According to r²SCAN, a neutral V vacancy (site 1 of 4) in HfV8Mo3 in P3m1 (36-atom cell, from the pure elements) has a formation energy of 2.84 eV. At the r²SCAN+SOC level, a neutral tantalum vacancy (site 2 of 2) in MgTa3B8 (magnesium tantalum boride) in P6/mmm (48-atom supercell, elemental reference states) (remark: doubtful) shows a formation energy of 2.15 eV.